DFT results

polar orthorhombic (Pca21) Hf0.5Zr0.5O2 with Gd on 12.5% of the cation sites and compensating vacancies on 3.12% of the O sites, (111) film at +2% biaxial strain, one quasi-random Hf14Zr14Gd4O62 cell, uniform polarization reversal through the tetragonal structure
functional: HSE06 on r²SCAN+rVV10 geometries
remark: not checked against measurements; the polar phase is strongly distorted; the tetragonal structure is distorted; the reversed state isn't stable
energy barrier to the tetragonal phase: 7.7 meV per formula unit

polar orthorhombic (Pca21) HfO2 with Eu on 12.5% of the cation sites and compensating vacancies on 3.12% of the O sites, stress-free, one quasi-random Hf28Eu4O62 cell, uniform polarization reversal through the tetragonal structure
functional: r²SCAN+rVV10
remark: not checked against measurements; the tetragonal structure is distorted; the reversed state isn't stable
energy barrier to the tetragonal phase: 44.8 meV per formula unit